Calculated properties

| formula | space group | theory | remark | result |
|---|---|---|---|---|
| Pd2AgGa | I4/mmm | DFT-PBEsol | - | elastic modulus C13 153.4 GPa; elastic modulus C33 196.8 GPa; elastic modulus C44 64.18 GPa; polycrystalline Poisson's ratio ν (Hill average) 0.427 |
| RbTlGe2Cl6 | R3 | DFT (r2SCAN) | doubtful: it relaxed to a cell whose proportions differ from the given one's by over 8% | elastic modulus C13 6.28 GPa; elastic modulus C33 8.45 GPa; elastic modulus C44 5.19 GPa; polycrystalline Poisson's ratio ν (Hill average) 0.378; longitudinal sound velocity vl (polycrystalline) 1.810 km/s; polycrystalline shear wave velocity 0.801 km/s |
| Cs4BeAs2 | No. 166 | DFT-PBEsol | - | elastic modulus C13 5.81 GPa; elastic modulus C33 33.21 GPa; elastic modulus C44 4.73 GPa; polycrystalline Poisson's ratio ν (Hill average) 0.300; longitudinal sound velocity vl (polycrystalline) 2.396 km/s; polycrystalline shear wave velocity 1.280 km/s |
| YCuOS | R-3m | DFT-PBEsol | - | elastic modulus C13 77.05 GPa; elastic modulus C33 210.1 GPa; elastic modulus C44 53.60 GPa; polycrystalline Poisson's ratio ν (Hill average) 0.304; longitudinal sound velocity vl (polycrystalline) 5.998 km/s; polycrystalline shear wave velocity 3.180 km/s |
| CaIrB | No. 187 | DFT-PBEsol | - | elastic modulus C13 55.77 GPa; elastic modulus C33 155.0 GPa; elastic modulus C44 34.18 GPa; Drude ħω_p (rms average over x, y and z) 4.837 eV; free-carrier plasma energy in the ab plane 5.608 eV; direction-averaged ρλ 15.52 10⁻¹⁶ Ω m² |
| Li2Be2PAs | P4mm | DFT-PBEsol | - | elastic modulus C13 22.91 GPa; elastic modulus C33 107.9 GPa; elastic modulus C44 39.21 GPa; polycrystalline Poisson's ratio ν (Hill average) 0.225; longitudinal sound velocity vl (polycrystalline) 6.356 km/s; polycrystalline shear wave velocity 3.786 km/s |
| Sc2S2Se | No. 166 | DFT (LDA) | - | elastic modulus C13 13.40 GPa; elastic modulus C33 47.35 GPa; elastic modulus C44 9.45 GPa; polycrystalline Poisson's ratio ν (Hill average) 0.265 |
| WRu3 | No. 139 | hybrid DFT (HSE06) | - | elastic modulus C13 254.8 GPa; elastic modulus C33 552.8 GPa; elastic modulus C44 246.7 GPa; polycrystalline Poisson's ratio ν (Hill average) 0.263; longitudinal sound velocity vl (polycrystalline) 6.498 km/s; polycrystalline shear wave velocity 3.686 km/s |
| TaPt2Cu | No. 139 | DFT-PBEsol | - | elastic modulus C13 204.6 GPa; elastic modulus C33 415.6 GPa; elastic modulus C44 118.7 GPa; Drude ħω_p (rms average over x, y and z) 2.978 eV; free-carrier plasma energy in the ab plane 2.814 eV; Drude plasma energy ħω_p along the c axis 3.283 eV |
| In2SbTe | P4/mmm | DFT-PBEsol | - | elastic modulus C13 26.19 GPa; elastic modulus C33 111.7 GPa; elastic modulus C44 18.82 GPa; polycrystalline Poisson's ratio ν (Hill average) 0.306; longitudinal sound velocity vl (polycrystalline) 3.483 km/s; polycrystalline shear wave velocity 1.842 km/s |
| K3Mg2F7 | I4/mmm | DFT-PBEsol | - | elastic modulus C13 31.03 GPa; elastic modulus C33 102.4 GPa; elastic modulus C44 25.23 GPa; polycrystalline Poisson's ratio ν (Hill average) 0.260; longitudinal sound velocity vl (polycrystalline) 5.804 km/s; polycrystalline shear wave velocity 3.306 km/s |
| W2IrRh | No. 123 | DFT (r2SCAN) | - | elastic modulus C13 219.0 GPa; elastic modulus C33 571.5 GPa; elastic modulus C44 217.8 GPa; polycrystalline Poisson's ratio ν (Hill average) 0.270; longitudinal sound velocity vl (polycrystalline) 5.604 km/s; polycrystalline shear wave velocity 3.147 km/s |
| NaCa2PO | No. 123 | DFT-PBEsol | - | elastic modulus C13 18.60 GPa; elastic modulus C33 145.4 GPa; elastic modulus C44 39.81 GPa; polycrystalline Poisson's ratio ν (Hill average) 0.194; longitudinal sound velocity vl (polycrystalline) 7.030 km/s; polycrystalline shear wave velocity 4.332 km/s |
| Hf2NbSn | No. 123 | DFT-PBEsol | - | elastic modulus C13 92.64 GPa; elastic modulus C33 190.7 GPa; elastic modulus C44 76.52 GPa; polycrystalline Poisson's ratio ν (Hill average) 0.313; longitudinal sound velocity vl (polycrystalline) 4.143 km/s; polycrystalline shear wave velocity 2.163 km/s |
| Zn3Se2Te | I-4m2 | DFT-PBEsol | - | elastic modulus C13 47.90 GPa; elastic modulus C33 80.39 GPa; elastic modulus C44 35.10 GPa; polycrystalline Poisson's ratio ν (Hill average) 0.306; longitudinal sound velocity vl (polycrystalline) 4.146 km/s; polycrystalline shear wave velocity 2.192 km/s |
| La2PtAg | P4/mmm | DFT-PBEsol | - | elastic modulus C13 65.43 GPa; elastic modulus C33 83.28 GPa; elastic modulus C44 13.24 GPa; Drude ħω_p (rms average over x, y and z) 5.292 eV; free-carrier plasma energy in the ab plane 5.497 eV; Drude plasma energy ħω_p along the c axis 4.855 eV |
| Ge3Si11 | No. 160 | DFT-PBEsol | - | elastic modulus C13 40.19 GPa; elastic modulus C33 183.9 GPa; elastic modulus C44 53.94 GPa; polycrystalline Poisson's ratio ν (Hill average) 0.225; empirically estimated Vickers hardness 9.022 GPa; longitudinal sound velocity vl (polycrystalline) 7.437 km/s |
| ordered In0.6Ga0.4P0.6As0.4 | No. 160 | DFT (r2SCAN) | - | elastic modulus C13 36.83 GPa; elastic modulus C33 142.6 GPa; elastic modulus C44 31.59 GPa; polycrystalline Poisson's ratio ν (Hill average) 0.272; empirically estimated Vickers hardness 5.544 GPa; longitudinal sound velocity vl (polycrystalline) 4.884 km/s |
| NbVW | P3m1 | DFT-PBEsol | - | elastic modulus C13 197.6 GPa; elastic modulus C33 288.5 GPa; elastic modulus C44 70.37 GPa; Drude ħω_p (rms average over x, y and z) 6.802 eV; free-carrier plasma energy in the ab plane 6.764 eV; Drude plasma energy ħω_p along the c axis 6.876 eV |
| Cu2ZnI4 | No. 111 | GFN1-xTB (tight binding) | - | elastic modulus C13 19.41 GPa; elastic modulus C33 37.62 GPa; elastic modulus C44 16.97 GPa; polycrystalline Poisson's ratio ν (Hill average) 0.285; longitudinal sound velocity vl (polycrystalline) 2.853 km/s; polycrystalline shear wave velocity 1.566 km/s |
| YGaO2S | No. 99 | DFT-PBEsol | - | elastic modulus C13 57.87 GPa; elastic modulus C33 179.7 GPa; elastic modulus C44 40.43 GPa; polycrystalline Poisson's ratio ν (Hill average) 0.288; longitudinal sound velocity vl (polycrystalline) 6.232 km/s; polycrystalline shear wave velocity 3.402 km/s |
| YNiSi | No. 187 | DFT (r2SCAN) | doubtful: it relaxed to a cell whose proportions differ from the given one's by over 8% | elastic modulus C13 83.20 GPa; elastic modulus C33 123.1 GPa; elastic modulus C44 54.23 GPa; Drude ħω_p (rms average over x, y and z) 5.221 eV; free-carrier plasma energy in the ab plane 5.920 eV; Drude plasma energy ħω_p along the c axis 3.416 eV |
| ZrGa2Al | I-4m2 | hybrid DFT (HSE06) | - | elastic modulus C13 45.01 GPa; elastic modulus C33 216.3 GPa; elastic modulus C44 90.07 GPa; polycrystalline Poisson's ratio ν (Hill average) 0.187; longitudinal sound velocity vl (polycrystalline) 6.045 km/s; polycrystalline shear wave velocity 3.751 km/s |
| ordered K2NaP0.5As0.5 | No. 187 | HISS | - | elastic modulus C13 8.95 GPa; elastic modulus C33 30.16 GPa; elastic modulus C44 10.69 GPa; polycrystalline Poisson's ratio ν (Hill average) 0.233; longitudinal sound velocity vl (polycrystalline) 4.109 km/s; polycrystalline shear wave velocity 2.425 km/s |